Computed values

formula	space group	case	theory	result
zincblende GaN	-	-	r2SCAN	maximum phonon frequency at Γ (simulation cell) 686.3 cm-1
Ge2 Mg1 Pd1 Sr1	I-4m2	shear strain of +3% between the [100] and [001] directions	r2SCAN	average DOS within approximately ±0.2 eV of the Fermi level 0.309 states/eV per atom; E_strain 3.039 meV/atom; stress in shear 1.541 GPa